At the r²SCAN+rVV10 level, F2 adsorbed on bare NiAl(110) (coverage 1.08 per nm², reacted: split into 2 × F (on Al), 1 F-F bond opened) shows a ΔEc,nl on adsorption (nonlocal dispersion term) of -0.12 eV.
At the r²SCAN+rVV10 level, O3 adsorbed on bare θ-TaN(0001), ending in Ta (coverage 1.12 per nm², reacted: split into 3 × O (on Ta), 2 O-O bonds opened) (remark: the surface is metastable, as it has a lower form) shows a ΔEc,nl on adsorption (nonlocal dispersion term) of -0.30 eV.